Calculated properties

harmonic transition-state theory on RPBE//rev-vdW-DF2 predicts that cyclo[CH2CH2CH2CH2CH2CH](ads) → cyclo[CH2CH2CH2CH2CHCH](ads) + H(ads) on the mixed Ru/Si-terminated (110) surface of CsCl-structured RuSi has a log10 k_fwd (s⁻¹) at 200 °C of 4.5, a log10 k_fwd (s⁻¹) at 300 °C of 6.2, a log10 k_fwd (s⁻¹) at 400 °C of 7.3 and a common logarithm of the rate constant of the back reaction in s⁻¹ per site, at 300 °C and unit coverages of 5.7. HISS gives the As_{O} defect in monoclinic HfO2 (P2_1/c, #14) (on O bonded to 3 Hf at 2.08 Å on average, magnetization 1 μB per cell at charge 0 and 0 μB per cell at charge -1) (remark: one charge is never the lowest (negative U); the host also self-traps holes; such barriers missed their lab check, and real ones can be far lower) a Marcus hole-capture barrier, q = -1 of 2.39 eV.